{"compound": "RuRh2", "space_group": "I4/mmm", "system": "(001) surface, 5.7 Å film", "method": "MS-PBEl", "theoretical electronic band gap [eV]": 0.0}
{"compound": "rutile-type PdF2(001) surface", "space_group": "No. 136", "system": "6.9 Å film", "method": "r²SCAN", "surface energy [J/m²]": 0.7}
{"compound": "Co12 Ta1 Ti1 W2", "space_group": "No. 38", "system": "Zr on the W site (site 1 of 2), 1 in 4", "method": "MACE-MPA-0 (machine-learned potential)", "ΔE_sub [eV]": -0.4}
{"compound": "alpha-cristobalite GeO2", "system": "Fe on the Ge site, 1 in 8", "method": "HSE", "theoretical largest energy gap near the Fermi level [eV]": 2.414, "theoretical highest occupied to lowest unoccupied eigenvalue gap [eV]": 2.414, "total spin magnetic moment of the cell [μB]": 4, "largest local spin magnetic moment μ_spin [μB]": 3.388, "expt.": "undoped GeO2 (amorphous): optical gap = 5.6 eV (absorption edge, fused glass)"}
{"compound": "In3 Mg1 Sr4", "space_group": "No. 166", "method": "r²SCAN", "lattice parameter along the a axis [Å]": 5.769, "c lattice constant [Å]": 28.28, "crystal density [g/cm3]": 4.396, "mean NN distance [Å]": 3.491, "average distance between Sr and its 8 nearest neighbours [Å]": 3.535}
{"compound": "Au1 Ba8 In2(001) surface", "space_group": "No. 12", "system": "22.7 Å film", "method": "GGA-PBEsol", "remark": "doubtful: the cells may differ in a second way, such as a distortion that only some of them made, so their differences needn't come from the stated change", "vacuum work function [eV]": 2.2}
{"compound": "Cu1 Hf4 P1(101) surface", "space_group": "No. 124", "system": "4.0 Å film", "method": "r²SCAN", "surface energy [J/m²]": 1.9}
{"compound": "Hf4 Zn1", "space_group": "No. 69", "method": "DFT-LDA", "density of states within about 0.4 eV of the Fermi energy [states/eV per atom]": 1.085}